orthorhombic magnesium silicon nitride, Si on the Mg site / DD-RSH-CAM / (2+/0) level relative to the valence band maximum 4.45 eV / (2+/0) level's depth below the conduction band minimum 2.00 eV / acceptor ionization energy (0/-) 5.39 eV / (0/-) level's depth below the conduction band minimum 1.06 eV / (-/2-) level relative to the valence band maximum 5.64 eV / (-/2-) level's depth below the conduction band minimum 0.81 eV